{"compound": "TaSrAsS", "space_group": "P6₃mc", "method": "r2SCAN meta-GGA", "magnetization M [μB per atom]": 0.00}
{"compound": "ScNa₃Br₆", "space_group": "P2₁/c", "system": "ion: Na, by: vacancy", "method": "the learned potential PET-MAD (on structures that it relaxed and DFT didn't)", "activation energy for Na vacancy hopping (machine-learned force field) [eV]": 0.54, "3D percolation barrier for sodium vacancy hopping, computed with a machine-learning force field (MLFF) [eV]": 0.54}
{"compound": "BaNd2CuO5", "space_group": "P4/mbm", "method": "r2SCAN meta-GGA", "remark": "4f moments left out; the magnetic order is undecided", "largest atomic magnetic moment [μ_B]": 0.61, "spontaneous magnetization [T]": 0.09, "energy of the lowest non-ferromagnetic order relative to the ferromagnetic state [meV per magnetic atom]": 0.0}
{"compound": "BaCN2", "space_group": "I4/mcm", "system": "interstitial H", "method": "r2SCAN meta-GGA", "E_bind (single H interstitial) [eV]": -1.99, "relaxation volume of one H interstitial [Å^3]": 4.8, "net spin moment change of the simulation cell after inserting one hydrogen atom [μ_B]": 1}
{"compound": "Cu₂BaS₂", "space_group": "C2/m", "method": "r2SCAN meta-GGA", "enthalpy of formation [eV/atom]": -1.11}
{"compound": "Be₄TeSe₃", "space_group": "R3m", "method": "DD-r²SCANH with spin-orbit coupling", "computed VBM–CBM gap [eV]": 2.75}
{"compound": "CdBa₂TeO₆", "space_group": "Fm3̄m", "method": "r²SCAN+rVV10", "volume [Å3/atom]": 14.5}
{"compound": "BiHf₂", "space_group": "C2/m", "system": "(001)-oriented surface", "method": "r²SCAN+rVV10", "vacuum work function [eV]": 4.41}